compound  space group  case  method  work function Φ [eV]
TiPd7Cu4  P-3m1  (10-10) surface, 3.7 Å film  r²SCAN+SOC  4.71